DFT results

With DFT (PBEsol), we obtain for the band of the bend of GeH bonded to Ge and two Si (2 modes per cell) at the reacting site after the step Si2H6(g) → Si2H5* + H* (at two bonded surface atoms (bare Ge and bare Ge)) on otherwise H-terminated Si(110) (1.3 nm² supercell) (remark: the product may have lower forms) a mean harmonic wavenumber weighted by IR intensity of 547 cm^-1. Calculations on the band of the rock of CH3 bonded to N (mixed with the symmetric N-C stretch of CH3 bonded to N; the 5th highest in wavenumber of 5 such; one mode per cell) at the reacting site after the step O-H* + SiMe2(NMe2)2 → O-SiMe(NMe2)2* + CH4 on α-cristobalite SiO2(101) with 4.9 single silanols per nm² (1.6 nm² cell) with rev-vdW-DF2 (remark: such values missed their lab check in r2SCAN+rVV10; the product may have lower forms) yield a harmonic vibrational wavenumber ν̃ of 998 cm^-1.